DFT results

crystal & space group & case & method & remark & result \\
\hline
a-In–Ga–Zn–O with cation ratio In:Ga:Zn = 1:3:6 & - & O atom (neighbours Ga at 1.82 Å (which has 4 O), Zn at 1.92 Å (2 O), In at 2.07 Å (5 O); 3.2 Å from the defect) at an O vacancy (charge +1; the missing O was bonded to 1 Ga and 3 Zn; nearest metals Zn at 1.7 Å, Zn at 1.7 Å, Zn at 2.5 Å, Ga at 2.8 Å and Zn at 3.1 Å) & HSE06 on r²SCAN geometries & a learned potential made the glass; this form is never the stable one in HSE06 & s-orbital spin population in the atom's PAW sphere 0.006 electrons; p-orbital spin population in the atom's PAW sphere 0.036 electrons \\
fcc Al(111) with one adsorbed Si atom per cell & - & 111 Å² surface cell & r2SCAN & not checked against measurements & k∥-conserving fraction of electron reflection 0.72; R_inter (fraction of electrons reflected into another band) 0.05 \\
wurtzite GaN & P6₃mc & Ga antisite on the N site, charge +2, spin 1, about C3v symmetry, nucleus: Ga with 4 N at 1.92 to 1.95 Å, 5.01 Å from the atom with the most spin, mean of 6 alike & DD-PBE0 on HSE06 geometries & the isotropic part lacks core polarization & gallium-69 contact hyperfine constant 14.7 MHz; ⁶⁹Ga anisotropic hyperfine parameter b (A∥ = a + 2b) 1.89 MHz \\
Mo(110), with half a layer of O in threefold hollows (2×1) & - & O atom (bonded to Mo, and to 2 Mo of the surface) of intact adsorbed MoO2Cl2, coverage 0.89 per nm² & PBEsol ΔSCF on r²SCAN+rVV10 geometries & not checked against measurements; partly dissociated, with a bond stretched by over 18% & BE(O 1s) + Φ(adsorbate-free surface) − BE(O 1s, O bonded to Mo in MoO₂Cl₂ gas) -2.41 eV \\